DFT results

Calculations on O on Se's site next to a vacancy of W in 2H-WSe2 (space group P63/mmc) (2H polytype, at the measured lattice, charge -1, Cs symmetry, local vibrational mode: the 4th highest of 4, mostly of atoms other than the defect's O, in a phonon gap) with DFT-r2SCAN (remark: its lab check passed, but had no case like this; the ground state's spin is unsure) yield a ν_harm of 155 1/cm. Calculations on the band of the antisymmetric C-H stretch of CH3 bonded to Ga (4 modes per cell) at the reacting site after the step Hf-O-H* + GaMe3 → Hf-O-GaMe2* + CH4 (earlier: HfCl4 binds at O-H and loses Cl as HCl, then H2O replaces the grafted group's Cl with OH, releasing HCl (three times)) on α-cristobalite SiO₂(101) with a single-silanol density of 4.9 nm⁻² (1.6 nm² cell) with DFT-PBEsol (remark: such values missed their lab check in r2SCAN+rVV10; the product may have lower forms) yield an intensity-weighted centroid of the harmonic frequencies of 3051 1/cm. With DFT-PBEsol, we obtain for the band of the O-H stretch of OH bonded to Ga and Si (one mode per cell) at the reacting site after the step O-SiH2(NHtBu)* + H2O → O-SiH2(OH)* + tBuNH2 (earlier: SiH2(NHtBu)2 binds at O-H and loses NHtBu as tBuNH2) on amorphous InGaZnO4 with 6.9 OH per nm² (1.2 nm² cell) (remark: such values missed their lab check in r2SCAN+rVV10; one small patch, and a learned potential made the glass; the product may have lower forms) a ν̃_harm of 3567 1/cm. Calculations on a vacancy of Ga next to interstitial H in zinc-blende GaP (space group F-43m) (charge -2, C3v symmetry, local vibrational mode: the 3rd highest of 3, mostly of atoms other than the defect's H, in a phonon gap) with DFT-r2SCAN (remark: its lab check passed, but had no case like this) yield a ν_harm of 268 1/cm and an ω_harm (64-site cell, 1 k-point) of 267 1/cm. With HSE06 at r2SCAN's lattice, we obtain for a Mo substitutional on In paired with interstitial O in bixbyite diindium trioxide (space group Ia3̄, No. 206) (charge 0, C1 symmetry, local vibrational mode: the 2nd highest of 6) (remark: its lab check passed, but had no case like this) a ν_harm of 713 1/cm. Calculations on the band of the Hf-N stretch of N bonded to two C and Hf (one mode per cell) at the reacting site before the step N-Hf(NH2)(NEtMe)2* + NH3 → N-Hf(NH2)2(NEtMe)* + HNEtMe (earlier: Hf(NEtMe)4 binds at N-H and loses NEtMe as HNEtMe, then NH3 replaces the grafted group's NEtMe with NH2, releasing HNEtMe) on β-Si₃N₄(0001) with 6.0 NH₂/nm² and 6.0 NH/nm² (1.5 nm² cell) with DFT-PBEsol (remark: such values missed their lab check in r2SCAN+rVV10; less sure, as it couples to atoms that were held) yield a ν̃_harm of 502 1/cm. Calculations on the band of the rock of CH3 bonded to C (mixed with the skeletal bend at C bonded to two C and O; 8 modes per cell) at the reacting site after the step Si-H* + Ir(acac)3 → Si-Ir(acac)2* + Hacac on H/Si(100)-(2×1) at 1 ML coverage (one H on each dimerized Si) (1.2 nm² cell) with r2SCAN+rVV10 (remark: the product may have lower forms) yield an intensity-weighted centroid of the harmonic frequencies of 1026 1/cm and a harmonic wavenumber with deuterium substituted for hydrogen of 886 1/cm. Calculations on the band of the antisymmetric deformation of CH3 bonded to C (4 modes per cell) at the reacting site before the step ZnEt* → Zn* + Et* (earlier: ZnEt2 dissociates at its bond to Et) on bare Ru(0001) surface (1.0 nm² cell) with r2SCAN+rVV10 (remark: such values missed their lab check in r2SCAN+rVV10) yield an intensity-weighted centroid of the harmonic frequencies of 1465 1/cm and a harmonic wavenumber with deuterium substituted for hydrogen of 1057 1/cm. With DFT-r2SCAN, we obtain for a N substitutional on S paired with a Ti substitutional on Mo in 2H-moly disulfide (2H polytype, at the measured lattice, charge -1, Cs symmetry, local vibrational mode: the highest of 5) a ν_harm of 623 1/cm and a localised-mode wavenumber in the harmonic approximation for ¹⁵N rather than ¹⁴N on the defect's N site of 604 1/cm. Calculations on the band of the bend of CH bonded to two C and Ru (mixed with the C-C stretch of CH bonded to two C and Ru; the 3rd highest in wavenumber of 5 such; 3 modes per cell) at the reacting site after the step O-H* + Ru(EtCp)2 → O-Ru(EtCp)* + EtCpH on hydroxylated α-Al₂O₃(0001) (15.3 bridging OH/nm²) (1.4 nm² cell) with rev-vdW-DF2 (remark: such values missed their lab check in r2SCAN+rVV10; the product may have lower forms) yield an intensity-weighted centroid of the harmonic frequencies of 1003 1/cm. Calculations on the band of the Ge-O stretch of OH bonded to Ge (3 modes per cell) at the reacting site after the step O-H* + SiMe3(NMe2) → O-SiMe3* + HNMe2 on Ge(100)-(2×1), with one OH and one H on each dimer, and every OH on the same side of the row (1.3 nm² cell) with DFT-PBEsol (remark: the product may have lower forms) yield an intensity-weighted centroid of the harmonic frequencies of 631 1/cm. With r2SCAN+rVV10, we obtain for the band of the N-H stretch of hydrogen-bonded NH2 bonded to Ga (one mode per cell) at the reacting site after the step N-H* + SiMe3(NMe2) → N-SiMe3* + HNMe2 on GaN(10-10), with one NH2 on each top Ga and one H on each top N (1.0 nm² cell) (remark: the product may have lower forms) a ν̃_harm of 3389 1/cm and a harmonic wavenumber with deuterium substituted for hydrogen of 2458 1/cm. With RPBE at r2SCAN's lattice, we obtain for Al on La's site next to a vacancy of O in hexagonal La2O3 (space group P-3m1) (charge +2, at a 6-fold site of O, 4-fold site of O and a 4-fold site of O, C1 symmetry, local vibrational mode: the 3rd highest of 4, mainly a stretch of O-Al) (remark: its lab check passed, but had no case like this) a ν_harm of 616 1/cm. With DFT-PBEsol, we obtain for the band of the bend of OH bonded to two Zr (the 3rd highest in wavenumber of 4 such; 3 modes per cell) at the reacting site before the step O-H* + SiMe3(NMe2) → O-SiMe3* + HNMe2 on (001) facet of monoclinic ZrO₂ hydroxylated to 7.5 bridging OH sites per nm² (1.1 nm² cell) (remark: such values missed their lab check in r2SCAN+rVV10; less sure, as it couples to atoms that were held) an intensity-weighted centroid of the harmonic frequencies of 602 1/cm. Calculations on a B substitutional on Si paired with antisite C on the Si sublattice in 4H-carborundum (4H polytype, charge 0, C1 symmetry, local vibrational mode: the 5th highest of 5 found about its light atoms, mainly a stretch of C-C, in a phonon gap) with DFT-r2SCAN (remark: its lab check passed, but had no case like this; further local modes may be missing) yield a ν_harm of 667 1/cm, a vibrational frequency in the harmonic approximation with the defect's C labelled as ¹³C rather than ¹²C of 665 1/cm and a harmonic vibrational frequency with carbon-13 substituted for carbon-12 at a neighboring site 1.69 Å from the defect's carbon atom of 654 1/cm. Calculations on a Si substitutional on Y paired with a vacancy on the O sublattice in bixbyite yttrium sesquioxide (charge +3, C1 symmetry, local vibrational mode: the 2nd highest of 4) with RPBE at r2SCAN's lattice (remark: its lab check passed, but had no case like this) yield a ν_harm of 782 1/cm. With rev-vdW-DF2, we obtain for the band of the torsion of CH3 bonded to N (mixed with the skeletal bend at Hf bonded to three N and O; 2 modes per cell) at the reacting site after the step O-H* + Hf(NMe2)4 → O-Hf(NMe2)3* + HNMe2 on Si₀.₅Ge₀.₅(100), dimers OH-terminated on Si and H-terminated on Ge, alternating sides along the row (1.2 nm² cell) (remark: one random arrangement of the alloy; the product may have lower forms) an intensity-weighted centroid of the harmonic frequencies of 293 1/cm. With RPBE at r2SCAN's lattice, we obtain for a Ga substitutional on Ti paired with interstitial H in rutile titanium(IV) oxide (charge 0, C1 symmetry, local vibrational mode: the 2nd highest of 2, a bend or wag of H across its bond to O) (remark: the perfect host has unstable modes in r2SCAN) a ν_harm of 1037 1/cm. With rev-vdW-DF2, we obtain for the band of the C-H stretch of CH3 bonded to C (the lower in wavenumber of 2 such; one mode per cell) at the reacting site before the step Et* + H* → C2H6 (earlier: C2H6 dissociates at a bond to H) on bare Mo(110) surface (1.1 nm² cell) (remark: such values missed their lab check in r2SCAN+rVV10) a ν̃_harm of 2285 1/cm. Calculations on a B substitutional on Ga paired with a Mg substitutional on Ga in zinc-blende gallium monoarsenide (space group F4̄3m, No. 216) (charge -1, Cs symmetry, local vibrational mode: the 2nd highest of 6) with HSE06 at r2SCAN's lattice yield an ω_harm (64-site cell, 1 k-point) of 521 1/cm. Calculations on a N substitutional on Te in zinc-blende ZnTe (charge -1, Td symmetry, local vibrational mode: the highest of 2, 3-fold degenerate) with HSE06 at r2SCAN's lattice yield an ω_harm (64-site cell, 1 k-point) of 519 1/cm. With RPBE at r2SCAN's lattice, we obtain for a N substitutional on O in B1 magnesium monoxide (charge +4, Cs symmetry, local vibrational mode: the highest of 4) (remark: its lab check passed, but had no case like this) a ν_harm of 922 1/cm. With DFT-PBEsol, we obtain for the band of the umbrella of CH3 bonded to Si (3 modes per cell) at the reacting site after the step O-H* + SiMe3(NMe2) → O-SiMe3* + HNMe2 on OH-terminated amorphous HfO₂ (6.7 OH nm⁻²) (1.2 nm² cell) (remark: such values missed their lab check in r2SCAN+rVV10; one small patch, and a learned potential made the glass; the product may have lower forms) an intensity-weighted centroid of the harmonic frequencies of 1205 1/cm. Calculations on the band of the Al-N stretch of NH2 bonded to Al (4 modes per cell) at the reacting site after the step N-H* + N-Hf(NH2)3* → (N)2Hf(NH2)2* + NH3 (earlier: HfCl4 binds at N-H and loses Cl as HCl, then NH3 replaces the grafted group's Cl with NH2, releasing HCl (three times)) on AlN(101̄0) with all Al on-top sites singly occupied by NH₂ and all N on-top sites by H (0.9 nm² cell) with rev-vdW-DF2 (remark: the product may have lower forms) yield an intensity-weighted centroid of the harmonic frequencies of 727 1/cm.